First-principles data

According to PET-OMAD-S (machine-learned potential), Cu2HgTiTe4 (space group I-42m) has a lowest Γ-point phonon frequency excluding acoustic modes (imaginary reported as negative) of 26.24 cm^-1.
At the r²SCAN level, SiO2 (space group C2221) (+3.6% shear strain between [100] and [010]) shows an avg. NN distance r_NN of 1.607 Å, a shortest bond length from O to its first coordination sphere of 1.602 Å and a longest center-to-vertex distance in the O coordination polyhedron of 1.615 Å.
According to PET-OMAD-S (machine-learned potential), In3SbS3 (space group Cm) has an average volume per atom of 31 Å3/atom.
According to SCAN+rVV10, GaNi4As3 (space group P-6m2) (remark: doubtful: it includes the strain energy of another functional's geometry) has a formation energy of -0.3 eV per atom.